DFT results

At the HSE12s level, La3Mn2N5 [#71] (remark: not the ground state) shows a maximum spin magnetic moment on a single atom of 3.277 μ_B.
At the r2SCAN meta-GGA level, Bi_Se in CsGaSe2 [#15] (on 1 of 16 sublattice sites) shows a cell spin magnetic moment of 1 μ_B and a maximum spin magnetic moment on a single atom of 0.346 μ_B.
At the HISS level, a BiGeY(001) slab [#63] (thickness t = 8.3 Å) shows a density of electronic states g(E) within roughly 0.2 eV on either side of the Fermi level of 0.297 states/eV per atom.
According to HSE03, neutral N_i in InIr2Ti [#123] (supercell of 32 atoms) has a density of electronic states g(E) within roughly 0.4 eV on either side of the Fermi level of 0.325 states/eV per atom.
According to r2SCAN meta-GGA, TiNbPt6 [P4/mmm] has a lattice parameter a of 3.948 angstrom, a c lattice constant of 7.912 angstrom, a density ρ of 17.65 g/cm^3, an average distance from each atom to its closest neighbor of 2.787 angstrom and an average nearest-neighbor distance around Nb (CN = 12) of 2.800 angstrom.
According to r2SCAN meta-GGA, a neutral Pt vacancy in Co2Pt3Ni [P-3] (36-atom cell, from the pure elements) (remark: doubtful: it includes the strain energy of another functional's geometry) has a formation enthalpy of 1.3 eV.
According to SOGGA, a COTi4(110) slab [#109] (thickness t = 7.4 Å) has a density of electronic states g(E) within roughly 0.2 eV on either side of the Fermi level of 1.273 states/eV per atom.
At the HSE06 hybrid DFT level, Zr substituting for Ti (6-fold site) in Ti3Ni4Si4 [C2/m] (1 in 9) shows a theoretical occupied-unoccupied gap of 0.000 eV.
According to r²SCAN+rVV10, Cd substituting for Ag in AgCuAsO4 [I-4] (1 in 4) has a ΔE_sub of -1.5 eV.
According to rVV10, O6PdPtRu [#149] has a mean atomic volume of 12 Å³ per atom.
At the HSE06 hybrid DFT level, an As3GaIn4P2(100) slab [#5] (thickness t = 18.7 Å) shows an EA of 3.4 eV.
According to HISS, CRu2YZn2 [#123] has a density of electronic states g(E) within roughly 0.4 eV on either side of the Fermi level of 0.316 states/eV per atom.